When a-Si-Sr-O (cation ratio Si:Sr = 91:9) is calculated with r2SCAN+rVV10 (remark: a learned potential made the glass), the Cahill-Watson-Pohl minimum thermal conductivity at T = 300 K is 0.99 W m⁻¹ K⁻¹, the κ_min (Cahill-Pohl, high-T limit) is 1.1 W m⁻¹ K⁻¹, the speed of sound (longitudinal) is 5.51 km s⁻¹ and the shear wave velocity is 3.29 km s⁻¹.
We ran r2SCAN+rVV10 on amorphous Zn64Sn31Ga5 oxide (remark: a learned potential made the glass) and found that its Cahill-Watson-Pohl minimum thermal conductivity at T = 300 K is 0.98 W m⁻¹ K⁻¹, its κ_min (Cahill-Pohl, high-T limit) is 1.1 W m⁻¹ K⁻¹, its speed of sound (longitudinal) is 5.30 km s⁻¹ and its shear wave velocity is 2.63 km s⁻¹.
When amorphous aluminum tantalum titanium silicon oxide (Al0.52Ta0.18Ti0.17Si0.13O1.83) is calculated with r2SCAN+rVV10 (remark: a learned potential made the glass), the Cahill-Watson-Pohl minimum thermal conductivity at T = 300 K is 1.2 W m⁻¹ K⁻¹, the κ_min (Cahill-Pohl, high-T limit) is 1.4 W m⁻¹ K⁻¹, the speed of sound (longitudinal) is 6.17 km s⁻¹ and the shear wave velocity is 3.33 km s⁻¹.
We ran r2SCAN+rVV10 on a-SiC1.703 (density 2.143 g/cm³) (remark: a learned potential made the glass) and found that its Cahill-Watson-Pohl minimum thermal conductivity at T = 300 K is 1.4 W m⁻¹ K⁻¹, its κ_min (Cahill-Pohl, high-T limit) is 1.9 W m⁻¹ K⁻¹, its speed of sound (longitudinal) is 9.14 km s⁻¹ and its shear wave velocity is 5.48 km s⁻¹.
When amorphous In92Sn8 oxide is calculated with r2SCAN+rVV10 (remark: a learned potential made the glass), the Cahill-Watson-Pohl minimum thermal conductivity at T = 300 K is 0.90 W m⁻¹ K⁻¹, the κ_min (Cahill-Pohl, high-T limit) is 1.0 W m⁻¹ K⁻¹, the speed of sound (longitudinal) is 5.05 km s⁻¹ and the shear wave velocity is 2.53 km s⁻¹.
We ran r2SCAN+rVV10 on a-Hf26.1Lu14.7O29.6N29.6 (remark: a learned potential made the glass) and found that its Cahill-Watson-Pohl minimum thermal conductivity at T = 300 K is 0.83 W m⁻¹ K⁻¹, its κ_min (Cahill-Pohl, high-T limit) is 0.90 W m⁻¹ K⁻¹, its speed of sound (longitudinal) is 4.48 km s⁻¹ and its shear wave velocity is 2.38 km s⁻¹.
We ran r2SCAN+rVV10 on a-Si24.7Al17.2O23.8N34.3 (remark: a learned potential made the glass) and found that its Cahill-Watson-Pohl minimum thermal conductivity at T = 300 K is 1.5 W m⁻¹ K⁻¹, its κ_min (Cahill-Pohl, high-T limit) is 2.1 W m⁻¹ K⁻¹, its speed of sound (longitudinal) is 8.71 km s⁻¹ and its shear wave velocity is 4.97 km s⁻¹.
We ran r2SCAN+rVV10 on a-Si0.581N0.419:H (26 at.% H, density 1.986 g/cm³) (remark: a learned potential made the glass) and found that its Cahill-Watson-Pohl minimum thermal conductivity at T = 300 K is 1.2 W m⁻¹ K⁻¹, its κ_min (Cahill-Pohl, high-T limit) is 1.4 W m⁻¹ K⁻¹, its speed of sound (longitudinal) is 6.82 km s⁻¹ and its shear wave velocity is 4.11 km s⁻¹.
We ran r2SCAN+rVV10 on a-Se-Ag (17 at.% Ag, balance Se) (remark: a learned potential made the glass; its conductivities tend to be high) and found that its Cahill-Watson-Pohl minimum thermal conductivity at T = 300 K is 0.30 W m⁻¹ K⁻¹, its κ_min (Cahill-Pohl, high-T limit) is 0.31 W m⁻¹ K⁻¹, its speed of sound (longitudinal) is 2.41 km s⁻¹ and its shear wave velocity is 1.24 km s⁻¹.
When a-Hf15.2Zr14La9.8O36.6N24.4 is calculated with r2SCAN+rVV10 (remark: a learned potential made the glass), the Cahill-Watson-Pohl minimum thermal conductivity at T = 300 K is 0.87 W m⁻¹ K⁻¹, the κ_min (Cahill-Pohl, high-T limit) is 0.96 W m⁻¹ K⁻¹, the speed of sound (longitudinal) is 4.97 km s⁻¹ and the shear wave velocity is 2.61 km s⁻¹.
We ran r2SCAN+rVV10 on amorphous silicon boron phosphorus oxide (Si0.46B0.3P0.24O1.97) (remark: a learned potential made the glass) and found that its Cahill-Watson-Pohl minimum thermal conductivity at T = 300 K is 0.95 W m⁻¹ K⁻¹, its κ_min (Cahill-Pohl, high-T limit) is 1.1 W m⁻¹ K⁻¹, its speed of sound (longitudinal) is 5.12 km s⁻¹ and its shear wave velocity is 2.94 km s⁻¹.
When a-InGaO3 is calculated with r2SCAN+rVV10 (remark: a learned potential made the glass), the Cahill-Watson-Pohl minimum thermal conductivity at T = 300 K is 0.93 W m⁻¹ K⁻¹, the κ_min (Cahill-Pohl, high-T limit) is 1.0 W m⁻¹ K⁻¹, the speed of sound (longitudinal) is 5.00 km s⁻¹ and the shear wave velocity is 2.59 km s⁻¹.
When a-Se-Ge-Sn (17 at.% Ge and 14 at.% Sn, balance Se) is calculated with r2SCAN+rVV10 (remark: a learned potential made the glass; its conductivities tend to be high), the Cahill-Watson-Pohl minimum thermal conductivity at T = 300 K is 0.26 W m⁻¹ K⁻¹, the κ_min (Cahill-Pohl, high-T limit) is 0.26 W m⁻¹ K⁻¹, the speed of sound (longitudinal) is 2.21 km s⁻¹ and the shear wave velocity is 1.21 km s⁻¹.
When amorphous hafnium tantalum zirconium lead oxide (Hf0.61Ta0.17Zr0.17Pb0.05O2.035) is calculated with r2SCAN+rVV10 (remark: a learned potential made the glass), the Cahill-Watson-Pohl minimum thermal conductivity at T = 300 K is 0.86 W m⁻¹ K⁻¹, the κ_min (Cahill-Pohl, high-T limit) is 0.94 W m⁻¹ K⁻¹, the speed of sound (longitudinal) is 4.51 km s⁻¹ and the shear wave velocity is 2.38 km s⁻¹.
We ran r2SCAN+rVV10 on amorphous Sn73Ga17In10 oxide (remark: a learned potential made the glass) and found that its Cahill-Watson-Pohl minimum thermal conductivity at T = 300 K is 0.95 W m⁻¹ K⁻¹, its κ_min (Cahill-Pohl, high-T limit) is 1.1 W m⁻¹ K⁻¹, its speed of sound (longitudinal) is 5.12 km s⁻¹ and its shear wave velocity is 2.69 km s⁻¹.
When amorphous Zn57In29Ga14 oxide is calculated with r2SCAN+rVV10 (remark: a learned potential made the glass), the Cahill-Watson-Pohl minimum thermal conductivity at T = 300 K is 0.92 W m⁻¹ K⁻¹, the κ_min (Cahill-Pohl, high-T limit) is 1.0 W m⁻¹ K⁻¹, the speed of sound (longitudinal) is 5.00 km s⁻¹ and the shear wave velocity is 2.45 km s⁻¹.
We ran r2SCAN+rVV10 on a-Al-Ti-O (cation ratio Al:Ti = 77:23) (remark: a learned potential made the glass) and found that its Cahill-Watson-Pohl minimum thermal conductivity at T = 300 K is 1.4 W m⁻¹ K⁻¹, its κ_min (Cahill-Pohl, high-T limit) is 1.8 W m⁻¹ K⁻¹, its speed of sound (longitudinal) is 7.69 km s⁻¹ and its shear wave velocity is 4.16 km s⁻¹.
When amorphous silicon barium zirconium oxide (Si0.58Ba0.26Zr0.16O1.74) is calculated with r2SCAN+rVV10 (remark: a learned potential made the glass), the Cahill-Watson-Pohl minimum thermal conductivity at T = 300 K is 0.82 W m⁻¹ K⁻¹, the κ_min (Cahill-Pohl, high-T limit) is 0.90 W m⁻¹ K⁻¹, the speed of sound (longitudinal) is 4.72 km s⁻¹ and the shear wave velocity is 2.58 km s⁻¹.
When a-(Al0.68La0.32)2O3 is calculated with r2SCAN+rVV10 (remark: a learned potential made the glass), the Cahill-Watson-Pohl minimum thermal conductivity at T = 300 K is 0.98 W m⁻¹ K⁻¹, the κ_min (Cahill-Pohl, high-T limit) is 1.1 W m⁻¹ K⁻¹, the speed of sound (longitudinal) is 5.52 km s⁻¹ and the shear wave velocity is 2.87 km s⁻¹.
We ran r2SCAN+rVV10 on amorphous aluminum hafnium oxide (Al0.51Hf0.49O1.745) (remark: a learned potential made the glass) and found that its Cahill-Watson-Pohl minimum thermal conductivity at T = 300 K is 1.1 W m⁻¹ K⁻¹, its κ_min (Cahill-Pohl, high-T limit) is 1.3 W m⁻¹ K⁻¹, its speed of sound (longitudinal) is 5.60 km s⁻¹ and its shear wave velocity is 2.99 km s⁻¹.
We ran r2SCAN+rVV10 on amorphous C35Si35B30 at 2.308 g/cm³ (remark: a learned potential made the glass) and found that its Cahill-Watson-Pohl minimum thermal conductivity at T = 300 K is 1.5 W m⁻¹ K⁻¹, its κ_min (Cahill-Pohl, high-T limit) is 2.2 W m⁻¹ K⁻¹, its speed of sound (longitudinal) is 9.58 km s⁻¹ and its shear wave velocity is 5.91 km s⁻¹.
We ran r2SCAN+rVV10 on a-SiC9.444N0.667 (density 3.176 g/cm³) (remark: a learned potential made the glass; the glass is under strong stress) and found that its Cahill-Watson-Pohl minimum thermal conductivity at T = 300 K is 1.9 W m⁻¹ K⁻¹, its κ_min (Cahill-Pohl, high-T limit) is 4.7 W m⁻¹ K⁻¹, its speed of sound (longitudinal) is 14.2 km s⁻¹ and its shear wave velocity is 8.60 km s⁻¹.
We ran r2SCAN+rVV10 on a-Si0.182C0.659N0.159:H (12 at.% H, density 2.920 g/cm³) (remark: a learned potential made the glass; the glass is under strong stress; the alloy has partly unmixed) and found that its Cahill-Watson-Pohl minimum thermal conductivity at T = 300 K is 1.9 W m⁻¹ K⁻¹, its κ_min (Cahill-Pohl, high-T limit) is 3.7 W m⁻¹ K⁻¹, its speed of sound (longitudinal) is 12.0 km s⁻¹ and its shear wave velocity is 6.86 km s⁻¹.
When amorphous Zn70In30 oxide is calculated with r2SCAN+rVV10 (remark: a learned potential made the glass), the Cahill-Watson-Pohl minimum thermal conductivity at T = 300 K is 0.90 W m⁻¹ K⁻¹, the κ_min (Cahill-Pohl, high-T limit) is 1.0 W m⁻¹ K⁻¹, the speed of sound (longitudinal) is 4.94 km s⁻¹ and the shear wave velocity is 2.40 km s⁻¹.
When a-Sb-Te-Ge-S (26 at.% Te, 24 at.% Ge and 14 at.% S, balance Sb) is calculated with r2SCAN+rVV10 (remark: a learned potential made the glass; its conductivities tend to be high), the Cahill-Watson-Pohl minimum thermal conductivity at T = 300 K is 0.31 W m⁻¹ K⁻¹, the κ_min (Cahill-Pohl, high-T limit) is 0.31 W m⁻¹ K⁻¹, the speed of sound (longitudinal) is 2.58 km s⁻¹ and the shear wave velocity is 1.43 km s⁻¹.
We ran r2SCAN+rVV10 on amorphous aluminum silicon phosphorus oxide (Al0.45Si0.43P0.12O1.835) (remark: a learned potential made the glass) and found that its Cahill-Watson-Pohl minimum thermal conductivity at T = 300 K is 1.1 W m⁻¹ K⁻¹, its κ_min (Cahill-Pohl, high-T limit) is 1.3 W m⁻¹ K⁻¹, its speed of sound (longitudinal) is 6.20 km s⁻¹ and its shear wave velocity is 3.65 km s⁻¹.
When amorphous titanium tantalum hafnium tellurium oxide (Ti0.48Ta0.25Hf0.07Te0.2O2.125) is calculated with r2SCAN+rVV10 (remark: a learned potential made the glass), the Cahill-Watson-Pohl minimum thermal conductivity at T = 300 K is 0.82 W m⁻¹ K⁻¹, the κ_min (Cahill-Pohl, high-T limit) is 0.88 W m⁻¹ K⁻¹, the speed of sound (longitudinal) is 4.21 km s⁻¹ and the shear wave velocity is 2.39 km s⁻¹.
When amorphous lanthanum strontium oxide (La0.64Sr0.36O1.32) is calculated with r2SCAN+rVV10 (remark: a learned potential made the glass), the Cahill-Watson-Pohl minimum thermal conductivity at T = 300 K is 0.64 W m⁻¹ K⁻¹, the κ_min (Cahill-Pohl, high-T limit) is 0.68 W m⁻¹ K⁻¹, the speed of sound (longitudinal) is 4.29 km s⁻¹ and the shear wave velocity is 2.13 km s⁻¹.
When a-Se-As-Ag-Ge (23 at.% As, 21 at.% Ag and 9 at.% Ge, balance Se) is calculated with r2SCAN+rVV10 (remark: a learned potential made the glass; its conductivities tend to be high), the Cahill-Watson-Pohl minimum thermal conductivity at T = 300 K is 0.36 W m⁻¹ K⁻¹, the κ_min (Cahill-Pohl, high-T limit) is 0.36 W m⁻¹ K⁻¹, the speed of sound (longitudinal) is 2.76 km s⁻¹ and the shear wave velocity is 1.41 km s⁻¹.
When amorphous Ti56Al44 oxide is calculated with r2SCAN+rVV10 (remark: a learned potential made the glass), the Cahill-Watson-Pohl minimum thermal conductivity at T = 300 K is 1.3 W m⁻¹ K⁻¹, the κ_min (Cahill-Pohl, high-T limit) is 1.7 W m⁻¹ K⁻¹, the speed of sound (longitudinal) is 7.22 km s⁻¹ and the shear wave velocity is 3.90 km s⁻¹.
When amorphous lead niobium bismuth oxide (Pb0.38Nb0.32Bi0.3O1.63) is calculated with r2SCAN+rVV10 (remark: a learned potential made the glass), the Cahill-Watson-Pohl minimum thermal conductivity at T = 300 K is 0.44 W m⁻¹ K⁻¹, the κ_min (Cahill-Pohl, high-T limit) is 0.45 W m⁻¹ K⁻¹, the speed of sound (longitudinal) is 2.66 km s⁻¹ and the shear wave velocity is 1.44 km s⁻¹.
When a-Te-Se-As (36 at.% Se and 23 at.% As, balance Te) is calculated with r2SCAN+rVV10 (remark: a learned potential made the glass; its conductivities tend to be high), the Cahill-Watson-Pohl minimum thermal conductivity at T = 300 K is 0.24 W m⁻¹ K⁻¹, the κ_min (Cahill-Pohl, high-T limit) is 0.24 W m⁻¹ K⁻¹, the speed of sound (longitudinal) is 2.14 km s⁻¹ and the shear wave velocity is 1.14 km s⁻¹.